Computed values

When Er3Ru2GaGe2 [C2/m] is calculated with r²SCAN, the shear modulus μ is 52 GPa and the Young's modulus is 136 GPa.
We ran r²SCAN on M'-type DyTaO4 and found that its shear modulus μ is 79 GPa and its Young's modulus is 204 GPa. In the lab, DyTaO4 (phase not stated) shows a Young's modulus of 135.45 GPa.
We ran r²SCAN on CsLaV2O7 [P63/mmc] and found that its shear modulus μ is 23 GPa and its Young's modulus is 61 GPa.
When Zn2NiWRe2O14 [P-31c] is calculated with r2SCAN+rVV10, the shear modulus μ is 35 GPa and the Young's modulus is 89 GPa.